{"compound": "orthorhombic magnesium hydride (MgH2)", "space_group": "Imma", "system": "initial structure: Imma", "method": "PET-MAD-S 1.6 (machine-learned potential)", "energy relative to the rutile phase [meV per atom]": 128.5}
{"compound": "MgF2", "space_group": "Imma", "system": "started as C2/m", "method": "DFT (PBE)", "energy relative to the rutile phase [meV per atom]": 94.20}
{"compound": "rutile SnO2", "space_group": "P42/mnm", "system": "started as Pnnm", "method": "PET-MAD-S 1.6 (machine-learned potential)", "energy relative to the rutile phase [meV per atom]": 0.000}
{"compound": "cubic platinum dioxide (PtO2)", "space_group": "Fm-3m", "method": "rSCAN", "remark": "doubtful: it includes the strain energy of another functional's geometry", "energy relative to the rutile phase [meV per atom]": 509.3}
{"compound": "fluorite titanium dioxide", "method": "rSCAN", "energy relative to the rutile phase [meV per atom]": 263.9}